DFT results

At the MS0 level, Ti4O5 (space group I4/m) shows a N(E) within ~0.2 eV of E_F of 0.414 states/eV per atom.
According to r²SCAN, the (100) face of MgNi₆In₅ (space group C2/m) (d_slab = 13.1 Å) has a N(E) within ~0.2 eV of E_F of 0.583 states/eV per atom.
According to r²SCAN, the (100) surface of Ni2AuIn2 (space group P4/mbm) (13.7 Å film) has a N(E) within ~0.2 eV of E_F of 0.527 states/eV per atom.
According to r²SCAN, the (010) surface of AuCu4 (space group Immm) (5.3 Å film) has a N(E) within ~0.2 eV of E_F of 0.287 states/eV per atom.
At the r²SCAN level, the (101) face of Sr₆Sb₃O₂ (space group I4/mmm) (d_slab = 4.9 Å) shows a N(E) within ~0.2 eV of E_F of 0.736 states/eV per atom.
According to r2SCAN+SOC, the (010) surface of VMo2 (space group P21/m) (10.9 Å film) has a N(E) within ~0.2 eV of E_F of 0.825 states/eV per atom.
At the r²SCAN level, the (10-10) surface of RuZn2Si (space group P63/mmc) (3.4 Å film) (remark: doubtful) shows a N(E) within ~0.2 eV of E_F of 0.401 states/eV per atom.
According to r2SCAN+SOC, Sc₄IrCu₂Al (space group R3̄m) has a N(E) within ~0.2 eV of E_F of 0.553 states/eV per atom.
According to r²SCAN, WMo₂Ge₄Si₂ (space group Fmm2) has a N(E) within ~0.2 eV of E_F of 0.110 states/eV per atom.
At the LDA level, a slab cut parallel to the (110) plane of CaY₂Ru (thickness ≈ 10 Å, indices referred to the ordered cell, Ba substituted for the outermost Ca) shows a N(E) within ~0.2 eV of E_F of 1.068 states/eV per atom.
According to HSE, the (110) face of Pd₅CuIn₄ (space group P4/mmm) (d_slab = 4.5 Å) has a N(E) within ~0.2 eV of E_F of 0.419 states/eV per atom.
At the MVS level, the (110) face of CaLaInGa (space group F4̄3m) (d_slab = 10.7 Å) (remark: doubtful) shows a N(E) within ~0.2 eV of E_F of 0.572 states/eV per atom.